{"formula": "amorphous InGaZnO4 of low density (4.75 g/cm³)", "case": "O atom (bonded to 2 Ga and 1 Zn; 3.61 Å from the defect) at an O vacancy holding one H (charge +1; as H on metal; the missing O was bonded to 2 In and 1 Ga; nearest metals Ga at 1.9 Å, In at 2.4 Å, In at 2.9 Å, Zn at 3.3 Å and Zn at 4.0 Å)", "xc": "HSE06 on r2SCAN geometries", "remark": "such values missed their lab check; a learned potential made the glass", "electric quadrupole coupling constant C_Q of the O-17 nucleus [MHz]": 5.60}
{"formula": "reaction AlH(dmap)* → Al(dmap)* + H* on Cu(111)", "case": "dmap: 1-dimethylamino-2-propoxide", "xc": "harmonic transition-state theory on rev-vdW-DF2", "remark": "this method missed its lab check on barriers", "decadic logarithm of the forward rate coefficient in s⁻¹ at 200 °C": 13.0, "decadic logarithm of the forward rate coefficient in s⁻¹ at 300 °C": 13.0, "decadic logarithm of the forward rate coefficient in s⁻¹ at 400 °C": 13.1, "log10 of the reverse rate constant in s⁻¹ at 300 °C, per site at unit coverages": 11.7}